Computed values

| formula | space group | case | functional | remark | ¹⁰¹Ru quadrupole coupling constant CQ [MHz] | EFG asymmetry (Vxx − Vyy)/Vzz |
|---|---|---|---|---|---|---|
| 4H-SiC | P63mc | Ru-on-Si substitution (Ru_Si), 4H polytype, charge +1, spin 1/2, on the hexagonal site of Si, about C1 symmetry, nucleus: Ru with 4 C at 1.95 to 1.97 Å, part of the defect and with the most spin | HSE06 | not checked against measurements; sensitive to the k-mesh; rough, as it's sensitive to the k-mesh; the sign means little, as η is near 1 | -154 | 0.91 |